formula; space group; case; theory; result
NbAs; #109; +2.4% (100) biaxial strain; DFT (PBEsol); "energy relative to the unstrained structure 14.28 meV per atom; mean biaxial stress (tension positive) 5.666 GPa"
SrCO3; R3m; +2% uniaxial strain along [1-100], other dimensions held; BEEF-vdW; "energy relative to the unstrained structure 1.670 meV per atom; uniaxial normal stress (compression negative) 2.291 GPa"
GaIn3PSb3; #6; under +1.5% shear between [001] and [010]; DFT (r2SCAN); "energy relative to the unstrained structure 0.583 meV per atom; τ 0.408 GPa"
NbLaCa2O6; #146; -1% (0001) biaxial strain; MACE-MPA-0 (machine-learned potential); "energy relative to the unstrained structure 2.056 meV per atom; mean biaxial stress (tension positive) -2.234 GPa"